We ran HISS on an O vacancy near the interface of amorphous Al2O3 on β-Ga2O3(-201) (1.1 Å into the β-Ga2O3 from interface 1, at a site bonded to 3 Ga, Fermi level at the VBM of β-Ga2O3, against O2 molecules) (remark: one site in one model; not converged with the cell's size; not checked against measurements) and found that its formation energy (q = +2) is -1.57 eV. We ran HISS on interstitial O near the interface of SiO2 on the polar faces of Al0.25Ga0.75N (5.1 Å into the Al0.25Ga0.75N from interface 2, the N face, (000-1), of Al0.25Ga0.75N against SiO2, bonded to 2 Al + 2 Ga at charge +2, bonded to 3 Al at charge -2, Fermi level at the VBM of Al0.25Ga0.75N, against O2 molecules) (remark: one site in one model; includes a wider rearrangement of the stack; the defect moves or rebonds away from this site; not checked against measurements) and found that its formation energy (q = +2) is -2.77 eV and its formation energy (q = +1) is -1.30 eV. When Zn interstitial near the interface of noncrystalline SiO<sub>2</sub> on noncrystalline InGaZnO<sub>4</sub> (model 2) (3.9 Å into the amorphous SiO2 from interface 2, bonded to 3 O at charge +2, unbonded at charge 0, Fermi level at the VBM of amorphous InGaZnO4, against hcp Zn) is calculated with HISS (remark: one site in one model; not converged with the cell's size; its depth differs with its charge; a hybrid's energy for a metal is a doubtful reference; not checked against measurements), the formation energy (q = +2) is -7.19 eV. When interstitial O atom in the vicinity of the a-HfO<sub>2</sub>/a-InGaZnO<sub>4</sub> interface (3.2 Å into the amorphous HfO2 from interface 2, bonded to 1 Hf + 1 O at charge +2, bonded to 1 Ga + 2 In + 1 Zn at charge -2, Fermi level at the VBM of amorphous InGaZnO4, against O2 molecules) is calculated with HSE06 (remark: one site in one model; its depth differs with its charge; not checked against measurements), the formation energy (q = +1) is 0.19 eV. We ran r²SCAN on interstitial H near the interface of amorphous La2O3 on amorphous SiO2 (3.5 Å into the amorphous SiO2 from interface 2, bonded to 1 O at charge +1, bonded to 1 Si at charge -1, Fermi level at the VBM of amorphous La2O3, against H2 molecules) (remark: one site in one model; not converged with the cell's size; its depth differs with its charge; not checked against measurements) and found that its formation energy (q = +1) is -2.16 eV and its formation energy (q = -1) is 2.63 eV. When Al(CH3)2 adsorbed on Al/Ni-terminated NiAl(110) precovered with 5.3 CH3 per nm² (0.94 nm² cell) is calculated with rev-vdW-DF2 (remark: this method missed its lab check on clean surfaces), the formation energy E<sub>f</sub> with respect to solid aluminum and gaseous CH<sub>4</sub> and H<sub>2</sub> is 0.13 eV and the ΔE<sub>ads</sub> relative to the clean surface (positive = weaker adsorption) is -0.08 eV. We ran rev-vdW-DF2 on Cu(CF3C(O)CC(CF3)O) adsorbed on Al/Cu-terminated θ-CuAl2(101) (remark: this method missed its lab check) and found that its formation energy w.r.t. Cu(s) + H<sub>2</sub>O(g) + CH<sub>4</sub>(g) + HF(g) + H<sub>2</sub>(g) is 8.43 eV. We ran r²SCAN+rVV10//rev-vdW-DF2 on atomic Si adsorbed on Si-terminated Mo3Si(110) precovered with 17.7 Si per nm² (in-plane cell area 1.35 nm²) (remark: the same calculation in rev-vdW-DF2 missed its lab check on clean surfaces; the surface itself rearranges; the search may have missed a lower arrangement of the layer) and found that its energy of formation from SiH<sub>4</sub>(g) and H<sub>2</sub>(g) is -0.05 eV and its ΔE<sub>ads</sub> relative to the clean surface (positive = weaker adsorption) is 0.46 eV. When substitutional Cl on the O site in amorphous In-Zn-O (In:Zn = 2:1) (O site, d(O–Zn) = 1.96, 2.04 Å and d(O–In) = 2.13, 2.20 Å in the defect-free cell, E<sub>F</sub> = E<sub>CBM</sub>, chemical potentials from ½Cl<sub>2</sub> and ½O<sub>2</sub>) is calculated with r²SCAN (remark: a learned potential made the glass; not checked against measurements; one site in one model), the defect formation energy, q = +1 is 1.12 eV. When O interstitial close to the Si(001)/HfO<sub>2</sub> interface (7.8 Å into the Si from interface 2, the lower (001) face of Si against HfO2, bonded to 2 Si at charge 0, Fermi level at the VBM of Si, against O2 molecules) is calculated with HISS (remark: one site in one model; not converged with the cell's size; not checked against measurements), the formation energy (q = 0) is -3.02 eV. We ran HSE06 on an O vacancy in amorphous In-Ga-Mg oxide (In:Ga:Mg = 1:1:1) (mean over 4 sites with 1 In + 2 Ga + 1 Mg around the O site, Fermi level at the conduction band minimum, against ½O2) (remark: a learned potential made the glass; not checked against measurements) and found that its defect formation energy, q = +2 is 4.42 eV. We ran rev-vdW-DF2 on Cu(CH3CH(CH2)CH3) adsorbed on Al/Cu-terminated η2-CuAl(001) (axes b < c < a) (remark: this method missed its lab check) and found that its formation energy E<sub>f</sub> with respect to solid copper and gaseous CH<sub>4</sub> and H<sub>2</sub> is 2.22 eV.